Computed values

Q: What does DFT (PBEsol) give for Hf2TaGeO8 (Pmm2, No. 25) (under 6 GPa pressure)?
A: The electronic density of states near the Fermi level (within about 0.4 eV) is 0.178 states/eV per atom.

Task: estimate the DFT (LDA) result for Pb2RuTaO6 (Pmm2) (remark: doubtful: it includes the strain energy of another functional's geometry).
Answer: formation energy per atom -2.0 eV atom⁻¹

Task: estimate the DFT (PBE) result for MnCoNi6 (P4/mmm, No. 123) (remark: without LO-TO splitting).
Answer: top zone-centre optical mode 275 cm-1

Task: estimate the DFT (PBE) result for HoBi (Fm-3m) (+4.5% shear strain between [110] and [001]).
Answer: net magnetic moment μ 1.9 μB/atom